Calculated properties

1. NiRhBi2 [P-3m1]: DFT-r2SCAN orbital-resolved DOS at EF for Ni 3d (eV⁻¹ per Ni atom) 0.64, orbital-resolved DOS at EF for Rh 4d (eV⁻¹ per Rh atom) 0.66, orbital-resolved DOS at EF for Bi 6s (eV⁻¹ per Bi atom) 0.073, orbital-resolved DOS at EF for Bi 6p (eV⁻¹ per Bi atom) 0.38
2. TiTaMo4 [Cmmm]: DFT-r2SCAN orbital-resolved DOS at EF for Ti 3d (eV⁻¹ per Ti atom) 0.62, orbital-resolved DOS at EF for Ta 5d (eV⁻¹ per Ta atom) 0.42, orbital-resolved DOS at EF for Mo 4d (eV⁻¹ per Mo atom) 0.37
3. Y4SnSbN [Cmcm]: r2SCAN+rVV10 orbital-resolved DOS at EF for Y 4d (eV⁻¹ per Y atom) 0.66, orbital-resolved DOS at EF for Sn 5s (eV⁻¹ per Sn atom) 0.006, orbital-resolved DOS at EF for Sn 5p (eV⁻¹ per Sn atom) 0.13, orbital-resolved DOS at EF for Sb 5s (eV⁻¹ per Sb atom) 0.006, orbital-resolved DOS at EF for Sb 5p (eV⁻¹ per Sb atom) 0.072, orbital-resolved DOS at EF for N 2p (eV⁻¹ per N atom) 0.052
4. Co2Ni3Pt3 [Immm]: DFT-r2SCAN orbital-resolved DOS at EF for Co 3d (eV⁻¹ per Co atom) 0.98, orbital-resolved DOS at EF for Ni 3d (eV⁻¹ per Ni atom) 0.98, orbital-resolved DOS at EF for Pt 5d (eV⁻¹ per Pt atom) 0.44
5. AuAs2Te [P2/m]: DFT-r2SCAN orbital-resolved DOS at EF for Au 5d (eV⁻¹ per Au atom) 0.14, orbital-resolved DOS at EF for As 4s (eV⁻¹ per As atom) 0.029, orbital-resolved DOS at EF for As 4p (eV⁻¹ per As atom) 0.39, orbital-resolved DOS at EF for Te 5s (eV⁻¹ per Te atom) 0.038, orbital-resolved DOS at EF for Te 5p (eV⁻¹ per Te atom) 0.43
6. Ba3Mg7Ag4 [C2/m]: DFT-r2SCAN orbital-resolved DOS at EF for Ba 5d (eV⁻¹ per Ba atom) 1.21, orbital-resolved DOS at EF for Ag 4d (eV⁻¹ per Ag atom) 0.029
7. Rh3Ir2Zn [P4/mmm]: DFT-r2SCAN orbital-resolved DOS at EF for Rh 4d (eV⁻¹ per Rh atom) 1.13, orbital-resolved DOS at EF for Ir 5d (eV⁻¹ per Ir atom) 1.30, orbital-resolved DOS at EF for Zn 3d (eV⁻¹ per Zn atom) 0.027
8. La2Ni4Sn3Ge [P-4m2]: DFT-r2SCAN orbital-resolved DOS at EF for La 5d (eV⁻¹ per La atom) 0.78, orbital-resolved DOS at EF for La 4f (eV⁻¹ per La atom) 0.088, orbital-resolved DOS at EF for Ni 3d (eV⁻¹ per Ni atom) 0.66, orbital-resolved DOS at EF for Sn 5s (eV⁻¹ per Sn atom) 0.040, orbital-resolved DOS at EF for Sn 5p (eV⁻¹ per Sn atom) 0.43, orbital-resolved DOS at EF for Ge 4s (eV⁻¹ per Ge atom) 0.056
9. La11Pt4In9 [Cmmm]: DFT-r2SCAN orbital-resolved DOS at EF for La 5d (eV⁻¹ per La atom) 0.77, orbital-resolved DOS at EF for La 4f (eV⁻¹ per La atom) 0.090, orbital-resolved DOS at EF for Pt 5d (eV⁻¹ per Pt atom) 0.13, orbital-resolved DOS at EF for In 5s (eV⁻¹ per In atom) 0.029, orbital-resolved DOS at EF for In 5p (eV⁻¹ per In atom) 0.37
10. Cu5Zn [C2/m]: DFT-r2SCAN orbital-resolved DOS at EF for Cu 3d (eV⁻¹ per Cu atom) 0.090, orbital-resolved DOS at EF for Zn 3d (eV⁻¹ per Zn atom) 0.008
11. MoPd2Pt3 [Cmmm]: DFT-r2SCAN orbital-resolved DOS at EF for Mo 4d (eV⁻¹ per Mo atom) 1.44, orbital-resolved DOS at EF for Pd 4d (eV⁻¹ per Pd atom) 0.55, orbital-resolved DOS at EF for Pt 5d (eV⁻¹ per Pt atom) 0.55
12. Ni3RhAl4 [P4/mmm]: DFT-r2SCAN orbital-resolved DOS at EF for Ni 3d (eV⁻¹ per Ni atom) 0.42, orbital-resolved DOS at EF for Rh 4d (eV⁻¹ per Rh atom) 0.24, orbital-resolved DOS at EF for Al 3p (eV⁻¹ per Al atom) 0.20